First-principles data

amorphous InGaZnO4 quenched at 270 K/ps, O atom (bonded to 3 In and 1 Ga; 3.36 Å from the defect) at an O vacancy (charge 0; the missing O was bonded to 2 In and 1 Ga; nearest metals Ga at 1.7 Å, In at 2.0 Å, In at 2.5 Å, Zn at 2.9 Å and In at 3.0 Å)
functional: HSE06 on r²SCAN geometries
remark: such values missed their lab check; a learned potential made the glass
¹⁷O quadrupolar coupling constant C_Q: 2.08 MHz